Calculations on gaseous SiMe2(tBu)⁺ (singlet, cation of: (tert-butyl)dimethylsilicon) with ωB97X-D3(BJ) yield a Si partial atomic charge (Hirshfeld) of 0.66 e, a Hirshfeld partial charge on each Me ligand of 0.07 e and a tBu group charge (Hirshfeld) of 0.19 e.
Calculations on a substitutional tin impurity in cubic C in Fd-3m (charge-neutral) with PBEsol (partly with r2SCAN force constants) + T-matrix and Boltzmann transport (remark: the same calculation in r2SCAN missed its lab check; from a small supercell, whose images affect the defect strongly) yield a defect density required to reduce the lattice thermal conductivity by 10% at 300 K of 1.2e+18 cm^-3 and a defect density required to reduce the lattice thermal conductivity by 50% at 300 K of 1.8e+19 cm^-3.
Calculations on the reaction Al(iPr-amd)I2* → AlI2* + iPr-amd* on Al-terminated θ-CuAl2(001) (iPr-amd: N,N'-diisopropylacetamidinate) with r2SCAN+rVV10//rev-vdW-DF2 (remark: this method puts whole depositions too far uphill) yield a reaction energy E<sub>rxn</sub>, non-interacting separate adsorbates of -0.18 eV.
With RPBE ΔSCF on r2SCAN+rVV10 geometries, we obtain for a surface Ru atom (bonded to 6 Al and 4 Ru, and to Cl of the adsorbate; level with the adsorbate-free surface's top heavy atom; one of 2 alike) beside reacted HfCl4 (split into Cl3Hf (on Al and Ru) and Cl (on Al and Ru)) on bare RuAl(110) (coverage 1.00 per nm²) (remark: its lab check passed, but had no case like this; its calibration, in a metal, may not carry over; other products may be lower) a Ru 3d5/2 binding energy (referenced to the Fermi level, calibrated to one measured line) of 278.67 eV.
With HSE06 on r2SCAN geometries, we obtain for interstitial Ni in organosilicate glass (SiCOH) with a CH3/Si ratio of 2/3 (q = -1, E<sub>F</sub> = E<sub>g</sub>/2 above the VBM, average of the lowest-energy sites of all cells) (remark: not checked against measurements; the glass is a bond-switching model) a solution energy (atomic Ni reference) of 1.08 eV.
Calculations on a Zn atom (bonded to 5 O; to 3 O without the defect; 3.49 Å from the defect) at interstitial H (charge -1; as H on metal; nearest metals Zn at 1.7 Å, Zn at 1.7 Å, In at 2.6 Å, Zn at 2.8 Å and Zn at 3.0 Å) in indium zinc oxide (amorphous, 1 In per 3 Zn) with LAK on r2SCAN geometries (remark: such values missed their lab check; a learned potential made the glass; usually not the lowest form at this charge; includes a lasting rearrangement of the glass) yield a C_Q (e²qQ/h) of ⁶⁷Zn of 15.6 MHz.
With r2SCAN with HSE06 band edges, we obtain for Re on Ga's site in zinc-blende GaAs in F-43m a ZPL (e⁻ capture at q = +1) of 1.09 eV, a d<sub>FC</sub> (electron capture, initial charge state +1) of 0.11 eV, a mean phonon energy ħω for electron capture at q = +1 of 25 meV, a lower-bound Huang-Rhys factor for capture of an electron by the defect with charge +1 of 4.6, a classical CC-diagram barrier to nonradiative electron trapping by a defect of charge +1 of 2.05 eV and an emission linewidth at 300 K for electron capture by the +1 charge state of 0.19 eV.
Calculations on the aqueous conversion of [Co(C3H2O4)2(H2O)2]²⁻ (octahedral, quartet, ligand bound by 4 carboxyl O) to [Co(C3H2O4)2(H2O)3]²⁻ (octahedral, quartet, ligand bound by 3 carboxyl O) (balanced by liquid water; ligand, in any protonation state: malonate) with r2SCAN-D4/SMD//B3LYP-D4 with no outer waters (remark: not checked against measurements) yield a standard free energy change ΔG° at 25 °C of 12.0 kJ mol⁻¹.
Calculations on an O atom (bonded to 1 In and 3 Zn at 1.98 to 2.11 Å) in amorphous In-Zn oxide (In:Zn = 1:5) (defect-free, quenched sample 2) with LAK on r2SCAN geometries (remark: such values missed their lab check; a learned potential made the glass) yield a NQCC C_Q for ¹⁷O of -2.33 MHz.
Calculations on an O atom (neighbours Ga at 1.87 Å (which has 4 O), Zn at 2.04 Å (3 O), Zn at 2.06 Å (4 O), In at 2.18 Å (6 O); 2.69 Å from the defect) at interstitial H (charge -1; as H on metal; nearest metals Zn at 1.6 Å, Zn at 2.0 Å, In at 2.7 Å, Ga at 2.8 Å and Zn at 3.1 Å) in melt-quenched amorphous InGaZnO<sub>4</sub> (quench rate 270 K/ps) with HSE06 ΔSCF on r2SCAN geometries (remark: not checked against measurements; a learned potential made the glass; usually not the lowest form at this charge; includes a lasting rearrangement of the glass; without the cell's charged background, about 0.2 eV higher per unit of positive charge) yield an E<sub>B</sub>(O 1s) − ⟨E<sub>B</sub>(O 1s, defect-free film)⟩ of -0.14 eV.
With HSE06 + transition-state theory with a kT/h prefactor, we obtain for a near-interfacial regular In-O bond in model 2 of the amorphous SiO<sub>2</sub>/InGaZnO<sub>4</sub> stack, both layers being amorphous (0.4 Å into the amorphous SiO2 from interface 1, total charge 0, reaction: In-O + H2O → In-OH + H-O) (remark: one path at one site in one model; the bonds that change differ from those named; an end point may not be fully relaxed; may include a change elsewhere in the stack; the start differs between HSE06 and r2SCAN; not checked against measurements) a lg(k<sub>f</sub>/s⁻¹), ZPE-corrected, at 125 °C of -15.6 and a lg(k<sub>f</sub>/s⁻¹), ZPE-corrected, at 400 °C of -3.7.
With LAK on r2SCAN geometries, we obtain for an O atom (bonded to 2 In and 1 Zn at 1.93 to 2.07 Å) in a-In–Ga–Zn–O with cation ratio In:Ga:Zn = 2:1:1 (sample 7, generated by quenching, no defect introduced) (remark: such values missed their lab check; a learned potential made the glass) a NQCC C_Q for ¹⁷O of 3.94 MHz.
Calculations on a Ga atom (bonded to 5 O; 2.59 Å from the defect) at interstitial H (charge +1; as a hydroxyl; nearest metals Zn at 2.4 Å, Ga at 2.6 Å, Ga at 2.6 Å, Zn at 2.8 Å and Zn at 2.8 Å) in gallium zinc oxide (amorphous, 5 Ga per 1 Zn) with HSE06 on r2SCAN geometries (remark: such values missed their lab check; a learned potential made the glass) yield a C_Q(⁷¹Ga) of -16.9 MHz.
Calculations on SiH<sub>4</sub>/a-Al<sub>2</sub>O<sub>3</sub> with 7.2 surface OH groups per nm² (0.90 intact molecules per nm²) with RPA+rSE@PBEsol//r2SCAN+rVV10 (remark: not checked against measurements; one small patch, and a learned potential made the glass; the surface is metastable, as it has a lower form; a bond of the surface opens) yield an E<sub>ad</sub> (negative values indicate attraction to the surface) of -0.43 eV.
With DD-PBE0 on HSE06 geometries, we obtain for a vacancy of In next to interstitial H in bixbyite In2O3 in Ia-3 (charge -1, spin 1/2, on the In site with 6 O at a mean 2.19 Å, about C1 symmetry, nucleus: In with 6 O at 2.06 to 2.29 Å, 2.29 Å from the atom with the most spin) (remark: this charge is never the stable one; the sign means little, as η is near 1) a ¹¹⁵In nuclear quadrupole coupling constant of 198 MHz.
Calculations on Pca2₁ Hf<sub>0.5</sub>Zr<sub>0.5</sub>O<sub>2</sub> with 12.5% Te on the cation sites (fully relaxed Hf<sub>14</sub>Zr<sub>14</sub>Te<sub>4</sub>O<sub>64</sub> supercell, one special quasi-random structure) with r2SCAN+rVV10 yield a mean Born charge of tellurium of 5.54 e, a mean Born charge of hafnium of 5.32 e, a mean Born charge of zirconium of 5.38 e and a mean Born charge of oxygen of -2.69 e.